According to PBEsol, Mo3Nb2Ta [Cmm2, No. 35] has an electronic DOS in a window of about ±0.2 eV centered on the Fermi energy of 0.703 states/eV per atom, a VRH shear modulus G of 79.09 GPa, an E_Hill of 212.9 GPa, a Drude plasma energy ħω_p averaged over directions of 7.062 eV, a directionally averaged resistivity–mean free path product of 7.353 10⁻¹⁶ Ω m² and a Poisson's ratio from the Hill-averaged bulk and shear moduli of 0.346.
According to r²SCAN+SOC, Mg6SiAl [P4/mmm] (remark: doubtful: the k-mesh, or the interpolation on it, may be too coarse) has an electronic DOS in a window of about ±0.2 eV centered on the Fermi energy of 0.380 states/eV per atom.